First-principles data

At the r2SCAN on HSE06 geometries level, a substitutional Ta impurity at the Zr site adjacent to a substitutional Hf impurity at the Zr site in baddeleyite (ZrO₂) (charge 0, spin 1/2, about C1 symmetry, nucleus: O with 1 Ta at 2.04 Å and 2 Zr at 2.05 to 2.18 Å, 2.04 Å from the atom with the most spin) shows an electric quadrupole interaction constant eQV_zz/h of O-17 of -1.23 MHz and a Voronoi spin population of the atom of 0.026 electrons.

According to HSE06, a substitutional Co impurity at the Hf site in zircon-type HfSiO₄ (charge -2, spin 3/2, about Cs symmetry, nucleus: O with 1 Si at 1.60 Å, 1 Co at 2.05 Å and 1 Hf at 2.16 Å, 2.05 Å from the atom with the most spin) (remark: the sign means little, as η is near 1) has an electric quadrupole interaction constant eQV_zz/h of O-17 of 2.79 MHz and a ηQ of 0.94.

At the r2SCAN on HSE06 geometries level, a substitutional Si impurity at the Al site adjacent to a substitutional C impurity at the Al site in alpha-Al₂O₃ (charge -1, spin 1/2, about C1 symmetry, nucleus: O with 1 C at 1.43 Å and 3 Al at 1.92 to 2.07 Å, 1.43 Å from the atom with the most spin) shows an electric quadrupole interaction constant eQV_zz/h of O-17 of -7.82 MHz and a Voronoi spin population of the atom of 0.056 electrons.

According to r2SCAN on HSE06 geometries, a vacancy on the O sublattice adjacent to a substitutional Ti impurity at the Mg site in MgO in No. 225 (charge 0, spin 1, about C4v symmetry, nucleus: O with 5 Mg at 2.08 to 2.12 Å and 1 Ti at 2.14 Å, 2.14 Å from the atom with the most spin, mean of 4 alike) has an electric quadrupole interaction constant eQV_zz/h of O-17 of 0.76 MHz and a Voronoi spin population of the atom of 0.040 electrons.

At the r2SCAN on HSE06 geometries level, a substitutional Li impurity at the Ga site in β-Ga₂O₃ (charge 0, spin 1, on the Ga site with 4 O at a mean 1.84 Å, about C1 symmetry, nucleus: O with 2 Ga at 1.89 to 2.01 Å and 1 Li at 1.94 Å, 2.98 Å from the atom with the most spin) shows an electric quadrupole interaction constant eQV_zz/h of O-17 of -10.9 MHz and a Voronoi spin population of the atom of 0.756 electrons.

At the PBEsol on HSE06 geometries level, a substitutional F impurity at the O site adjacent to a substitutional C impurity at the O site in HfO₂ in No. 29 (charge 0, spin 1/2, on the O site with 3 Hf at a mean 2.10 Å and the O site with 4 Hf at a mean 2.18 Å, about C1 symmetry, nucleus: O with 4 Hf at 2.14 to 2.25 Å, 2.53 Å from the atom with the most spin) (remark: this charge is never the stable one; the electron may be partly the host's own; the sign means little, as η is near 1) shows an electric quadrupole interaction constant eQV_zz/h of O-17 of 1.10 MHz.

At the r2SCAN on HSE06 geometries level, a substitutional Al impurity at the Y site in C-type Y₂O₃ (charge -1, spin 1/2, on the Y site with 6 O at a mean 2.28 Å, about C1 symmetry, nucleus: O with 1 Al at 1.85 Å and 3 Y at 2.42 to 2.47 Å, 2.47 Å from the atom with the most spin) shows an electric quadrupole interaction constant eQV_zz/h of O-17 of -2.30 MHz and a Voronoi spin population of the atom of 0.041 electrons.

According to r2SCAN on HSE06 geometries, a substitutional Sr impurity at the Hf site adjacent to a substitutional Mg impurity at the Hf site in ordered Hf₀.₅Zr₀.₅O₂ in No. 7 (polar orthorhombic phase, Hf and Zr in alternate (001) planes, charge -1, spin 1/2, about C1 symmetry, nucleus: O with 2 Zr at 2.11 to 2.22 Å, 1 Hf at 2.18 Å, 1 Mg at 2.24 Å and 1 O at 2.40 Å, 3.14 Å from the atom with the most spin) (remark: this charge is never the stable one; the sign means little, as η is near 1) has an electric quadrupole interaction constant eQV_zz/h of O-17 of -1.44 MHz.